Calculated properties

Calculations on MoAuAl (I4mm) with hybrid DFT (HSE06) yield a calculated VBM–CBM gap of 0.00 eV.
With DFT-PBEsol, we obtain for RaMgAsH (P3m1) a bulk elastic modulus of 40 GPa.
With DFT (r2SCAN), we obtain for Nb2Se5 (C2/c) a cell volume per atom of 25.2 Å³ per atom.
Calculations on AuInMg₂ (Fm3̄m, no. 225) with DFT (r2SCAN) yield a density ρ of 7.635 g/cc, an average nearest-neighbour interatomic distance of 2.942 Å, an a-axis length of 6.793 Å and an avg. NN distance at the In site (8 neighbors) of 2.942 Å.
Calculations on Rb2KPdCl6 (I4/m) with vdW-DF3-opt1 yield a density of electronic states g(E) within roughly 0.4 eV on either side of the Fermi level of 0.316 states/eV per atom.
With DFT-PBEsol, we obtain for Ca₃S₈SnSr₃ (R3̄m, no. 166) (-1.5% uniaxial strain along [11-20]) (remark: doubtful) a static dielectric constant κ of 11.1.
With DFT-PBEsol, we obtain for MgSe₃Te₂Zn₄ (R3m, no. 160) a Debye temperature from elastic constants of 236.7 K.
With PET-OMat-S (machine-learned potential), we obtain for CrCu2ScN (P4/mmm) a Debye temperature from elastic constants of 411.5 K.
Calculations on SiTiV (P4/nmm, no. 129) (+1% uniaxial strain along [100]) with AM05 yield a cell volume per atom of 14.0 Å³ per atom.
With SCAN, we obtain for Cd₄Hg₂S₄SeTe (P1, no. 1) a calculated smallest direct gap of 0.445 eV.
Calculations on YScAs2O8 (I-4m2) with HISS yield a stiffness matrix element C44 of 78.45 GPa, a Poisson's ratio (Voigt–Reuss–Hill average) of 0.302, a polycrystalline P-wave velocity of 7.307 km/s, a transverse acoustic velocity vT in polycrystalline form of 3.892 km/s and a Debye temperature from elastic constants of 562.9 K.
Calculations on AgPtY₂ (Amm2, no. 38) with DFT-PBEsol yield a density of electronic states g(E) within roughly 0.2 eV on either side of the Fermi level of 0.637 states/eV per atom, a mean magnitude of the group velocity on the Fermi surface of 4.474 10⁵ m/s, a VRH shear modulus G of 28.02 GPa, a Hill Young's modulus EH of 76.28 GPa, a Poisson's ratio (Voigt–Reuss–Hill average) of 0.361 and a polycrystalline P-wave velocity of 3.811 km/s.
With DFT-PBEsol, we obtain for Pb₄S₂SeTe (P4mm, no. 99) (+1.5% uniaxial strain along [100]) (remark: doubtful: the gap is so narrow that the bands may be crossed or inverted) a calculated smallest direct gap of 0.343 eV.
With PET-OMAD-S (machine-learned potential), we obtain for LiO₂Tl (P3m1, no. 156) a cell volume per atom of 12.9 Å³ per atom.
With mBEEF, we obtain for Sr2Au2ZnSi5 (Amm2) (+1% uniaxial strain along [100], other dimensions held) a density of electronic states g(E) within roughly 0.2 eV on either side of the Fermi level of 0.360 states/eV per atom, a strain energy Es of 0.659 meV per atom and a σ_uniaxial (tensile > 0) of 1.028 GPa.
Calculations on Ti2FeIr2PdAl2 (P-4m2) with PBEsol+SOC yield a net magnetic moment μ of 0.07 μB per atom.
Calculations on O₆SbYZn₂ (R3, no. 146) with DFT-PBEsol yield a VRH shear modulus G of 62.07 GPa, a Hill Young's modulus EH of 162.8 GPa, a stiffness matrix element C11 of 262.8 GPa, a stiffness matrix element C12 of 129.1 GPa and a stiffness matrix element C13 of 91.19 GPa.
With optB88-vdW, we obtain for C₂Cr₂Sr (I4/mmm, no. 139) a net magnetic moment μ of 0.14 μB per atom.
With hybrid DFT (HSE06), we obtain for MoTi₅ (Cmmm, no. 65) a density of electronic states g(E) within roughly 0.2 eV on either side of the Fermi level of 0.688 states/eV per atom.
Calculations on Ba2In6BiSb (Amm2) with DFT-PBEsol yield a cell volume per atom of 31.4 Å³ per atom.
Calculations on Li5AgIn2Al4Se12 (I-4) with hybrid DFT (HSE06) yield a frequency of the highest optical mode at Γ in the computed cell of 388.0 1/cm and a mixing energy relative to Ag₃InAl₂Se₆ and Li₃InAl₂Se₆ in the I4̄ structure of 0.450 meV per atom.
Calculations on La2AgZn3 (P-6m2) with hybrid DFT (HSE06) yield a density of electronic states g(E) within roughly 0.2 eV on either side of the Fermi level of 0.853 states/eV per atom.
Calculations on Zn8SeTe7 (P-4m2) with BLYP+D3(BJ) yield a cell volume per atom of 27.2 Å³ per atom.
Calculations on InGa4Sb2As3 (R3m) with PET-OMat-S (machine-learned potential) yield a lowest zone-center optical phonon frequency (negative if imaginary) of 31.47 1/cm, a mean phonon thermal conductivity κph at a temperature of 300 K of 5.471 W m-1 K-1, a κ_lat ⊥ c at 300 K of 6.606 W m-1 K-1 and a mean κ_lat of the monoisotopic crystal at T = 300 K of 5.528 W m-1 K-1.